Simulation summary

compound & case & method & remark & result \\
\hline
the aqueous cleavage of the Si-Si bond of SiH2(OH)-SiH2OH (a cluster model of silicon) by F⁻ & 3 further explicit waters, etchant at 1 mol/L, associative path & PBE0-D3(BJ)/SMD//B3LYP-D4 & this method missed its lab check; in ωB97M-V/SMD it lies below a neighboring minimum, so is no barrier from that side & ΔG‡ for H transfer via TS3 measured from the separated reactants at 25 °C 53.2 kJ mol⁻¹ \\
bond-breaking step CH4* → CH3* + hydrogen adatom on iridium (111) with a preadsorbed CH3C density of 5.8 nm⁻² & 1.03 nm² surface supercell & RPBE//rev-vdW-DF2 & not checked against measurements & energy of reaction with all species adsorbed separately 0.66 eV \\